Calculated properties

DFT-PBEsol gives Sn2Ge3Se2TeS2 (space group Cm) (remark: doubtful: the cell and its end members may not have kept one structure) a mixing energy relative to Sn2Ge3Se2Te3 and Sn2Ge3Se2S3 in the Cm structure of 6.892 meV/atom.